r2SCANh gives a neutral S interstitial in GaAlS3 (P-1) (30-atom cell) a computed largest gap near E_F of 1.686 eV and a computed ε(lowest unoccupied) − ε(highest occupied) of 1.686 eV.

HSE06@PBE gives ordered Rb₀.₅Li₀.₅F (001) (C2/c) (slab thickness = 7.7 Å) an IP of 7.83 eV.

PBE gives a (001) film of NiSi (thickness ≈ 8 Å) a mean density of states in a window of roughly ±0.2 eV centred on E_F of 0.508 states/eV per atom.

r2SCAN+D3(BJ) predicts that the (11-20) surface of In2Ga3As5 (R3m) (8.2 Å film) has an IP of 5.19 eV.

r2SCAN predicts that ordered Al₀.₇₅In₀.₂₅As (P4̄3m) has a D_calc of 4.261 g/cc, a ⟨d_NN⟩ of 2.487 Å, a lattice constant a of 5.780 Å and an average distance between Al and its 4 nearest neighbours of 2.470 Å.

PBE predicts that MoPAs (Cmc2₁) has an E_form of -0.41 eV per atom.

r2SCAN predicts that Sb substituting for Bi in Li2MgBi (P4/mmm) (1 in 8) has a lattice constant a of 4.340 Å, a unit cell dimension c of 4.399 Å, an average distance from the dopant site to its 12 nearest neighbors of 3.050 Å and a lattice volume change on a per-atom basis of -0.847 %.

PET-OMAD-S (machine-learned potential) gives a neutral scandium-on-yttrium antisite in YScIn₂N₄ (R3̄m) (32-atom cell, chemical potentials of the pure elements) a formation energy E_f of -0.25 eV.

PBE predicts that L12 TiCo₃ (111) (Pm3̄m) (slab thickness = 4.1 Å) (remark: doubtful: it includes the strain energy of another functional's geometry) has a γ_surf of 2.26 J m-2.

r2SCAN gives SrPd₂Ge₂ (100) (I4/mmm) (slab thickness = 6.5 Å) a workfunction of 3.62 eV.

SCAN predicts that a sheet of BN has an IP of 6.05 eV.

r2SCAN predicts that a neutral P vacancy in BaIr2P2 (I4/mmm) (25-atom cell) has a mean density of states in a window of roughly ±0.4 eV centred on E_F of 0.406 states/eV per atom.

PBE+D3(BJ) gives ordered W₀.₅Mo₀.₅S₁.₅Te₀.₅ (P3m1) a lattice constant a of 3.227 Å and a unit cell dimension c of 12.50 Å.

r2SCAN+rVV10 predicts that a neutral nickel-on-zirconium antisite in C15b ZrNi₅ (Zr-rich case, periodic cell with 24 atoms) (remark: doubtful: it includes the strain energy of another functional's geometry) has a formation energy E_f of 4.44 eV.

PBEsol gives a neutral B vacancy in CsBe2BO3F2 (R32) (36-atom cell, from the pure elements) (remark: doubtful: it includes the strain energy of another functional's geometry) a formation energy E_f of 11.80 eV.

LAK predicts that a sheet of ordered W₀.₅Mo₀.₅S₁.₅Se₀.₅ (Pm) (2 ML) (remark: doubtful) has an E_vac − E_CBM of 4.65 eV.

PBEsol gives PaSb₂ (100) (P4/nmm) (slab thickness = 8.6 Å) an E_vac − E_CBM of 4.26 eV.

rev-vdW-DF2 predicts that Ta₂NbSi₆ (001) (C222) (slab thickness = 13.2 Å) has a workfunction of 4.56 eV.

PBEsol gives a gallium-on-germanium substitution (site 9 of 11) in Ge₁₁Si (P3m1) (3.03% Ga-doped) a lattice constant a of 4.010 Å, a unit cell dimension c of 19.56 Å, an average distance from the dopant site to its 4 nearest neighbors of 2.438 Å and a lattice volume change on a per-atom basis of -0.036 %.

PBEsol predicts that Cu₃TaTe₃Se (R3m) has a mean atomic volume of 24.4 Å³ per atom.

PBEsol predicts that a niobium-on-molybdenum substitution in ordered W₀.₅Mo₀.₅O₃ (P4cc) (1/4 substitution) has a substitutional energy of -0.56 eV.

PET-OMAD-S (machine-learned potential) gives the (010) surface of TaNbAsP (Imm2) (3.4 Å film) a γ_surf of 2.09 J m-2.

r2SCAN predicts that a manganese-on-sodium substitution in Na₂MoO₄ (I4₁/amd) (1/8 substitution) has a substitutional energy of 2.18 eV.

revPBE predicts that a sheet of TaSnTe₄ (P2/m) (2 ML) has a workfunction of 4.83 eV.